First-principles data

low cristobalite (silicon dioxide), (001) facet, 8.9 Å slab
functional: DFT (r2SCAN)
surface energy σ: 2.2 J/m^2
observed: SiO2 (phase not stated): mean surface energy = 0.287 J/m²

Ir1 Mn1 in No. 123, (110) facet, 3.7 Å slab
functional: DFT-LDA
mean nearest-neighbour distance: 2.556 Å
film thickness measured between the outermost atomic centers: 1.976 Å
smallest interatomic separation: 2.545 Å

S1 Se1 Si1 in No. 156, 2D sheet, 2L
functional: optB88-vdW
cleavage energy: 0.4 J/m^2

Al3 As1 P2 in No. 156, neutral phosphorus self-interstitial (P_i), in-plane biaxial strain of -1.2%, (0001) orientation (pseudocubic {111}), 24-atom simulation cell
functional: DFT (PBEsol)
remark: doubtful: the moment doesn't fit the electron count, so bands are partly filled on this k-mesh
net spin magnetization integrated over the cell: 0.781 Bohr magnetons
maximum atom-resolved spin moment: 0.195 Bohr magnetons

zinc-blende AlP in F-43m, neutral Al vacancy, 54-atom cell
functional: revPBE
remark: doubtful: the moment doesn't fit the electron count, so bands are partly filled on this k-mesh
net spin magnetization integrated over the cell: 1.248 Bohr magnetons
maximum atom-resolved spin moment: 0.119 Bohr magnetons

Fe2RuPb in Fm-3m
functional: DFT (PBEsol)
lattice parameter a: 6.145 Å
ρ_calc: 12.02 g/cm^3
mean nearest-neighbour distance: 2.661 Å
smallest interatomic separation: 2.661 Å

BeHgZnTe3 in Cm, (010) surface, 8.5 Å film
functional: LAK
electron affinity (EA): 3.3 eV

Al2 Cd1 Mg1 Sc4 in No. 166, substitutional indium on the magnesium site (In_Mg), 1 of 4 replaced
functional: optB88-vdW
density of states within about 0.4 eV of the Fermi energy: 0.679 states/eV per atom